DFT results

Within r²SCAN, Cs₂Ag₂F₁₃ [C2, no. 5] is found to have a computed Eg (direct) of 2.01 eV.